aqueous [WO(OH)(H2O)4]²⁺, distorted octahedral, doublet by ωB97M-V/SMD//B3LYP-D4 with no outer waters → IAO charge on W 1.97 e, average net charge per water ligand from IAO population analysis 0.25 e, IAO charge q(O) of the oxo group -0.57 e, IAO partial charge of the OH ligand -0.38 e, most positive H atomic charge (IAO) 0.468 e, electron spin population at the tungsten centre 0.99